DFT results

r2SCAN predicts that a suspended (111)-oriented film, 3.1 nm in thickness, of cubic Cu (Fm-3m, No. 225) (15 layers of atoms, upper face decorated with ordered hydrogen adatoms (9 nm⁻²), J ∥ [1-21], T = 300 K) (remark: not checked against measurements) has a ballistic conductance per width of 36.0 G₀/nm, a ballistic conductance per cross-sectional area of 0.901 ×10¹⁵ S/m², a ratio to the bulk's ballistic conductance per area of 0.799, a ratio to the bulk's conductivity (at the same constant relaxation time) of 0.602 and a ratio to the clean film's ballistic conductance (along the same crystal direction) of 0.829.
RPBE on rescaled r2SCAN geometries gives a free-standing 1.42 nm thick (111) film of Al3Sc (Pm-3m) (6 atomic layers, 300 K, current along [10-1]) (remark: not checked against measurements) a ballistic conductance per width (Fermi level shifted by -0.2 eV) of 8.40 G₀/nm, a ballistic conductance per width (Fermi level shifted by -0.1 eV) of 7.64 G₀/nm, a ballistic conductance per width (Fermi level shifted by +0.1 eV) of 6.95 G₀/nm and a ballistic conductance per width (Fermi level shifted by +0.2 eV) of 6.61 G₀/nm.